Ba2Mg4Cu2ZnCd (P4mm, no. 99)
functional: HSEsol
remark: doubtful
N(E) within ~0.4 eV of E_F: 0.508 states/eV per atom

Ga2TeSe (P63mc, no. 186), +1.6% biaxial strain in the (0001) plane, other dimensions held
functional: PET-OMat-S+D3(BJ) (machine-learned potential)
frequency of the lowest Γ-point optical mode (negative values denote imaginary frequencies): 16.25 cm^-1

Sc3Al (Pm-3m)
functional: vdW-DF2
average volume per atom: 22.1 Å^3/atom

RbFeCl3 (Pm-3m, no. 221), -1.5% uniaxial strain along [001]
functional: GGA-PBEsol
calculated bandgap: 0.00 eV

Y2Pt5P2 (P4/mmm, no. 123)
functional: GGA-PBEsol
frequency of the lowest Γ-point optical mode (negative values denote imaginary frequencies): 60.48 cm^-1

MgMnCuPt (F-43m, no. 216)
functional: r2SCAN+rVV10
remark: not the ground state
average volume per atom: 14.6 Å^3/atom

Ni3In (P63/mmc), -2.4% uniaxial strain along [0001]
functional: GGA-PBEsol
average volume per atom: 12.4 Å^3/atom

Mn2Ag2AsS6 (C2/m, no. 12), spins alternating (001) planes
functional: HSE06
calculated bandgap: 0.00 eV

Pb2ZnS2Se (Cmc21), -1.5% biaxial strain in the (001) plane
functional: N12-SX
calculated bandgap: 1.65 eV

Ti2V2C3 (R3m), -1% biaxial strain in the (0001) plane
functional: WC
calculated bandgap: 0.00 eV

InPO4 (P6222, no. 180)
functional: MACE-MPA-0 (machine-learned potential)
remark: without LO-TO splitting
highest-frequency Γ mode without LO–TO splitting: 1125 cm^-1

TiW2Ga3 (Cmmm, no. 65)
functional: HSE06
N(E) within ~0.2 eV of E_F: 0.450 states/eV per atom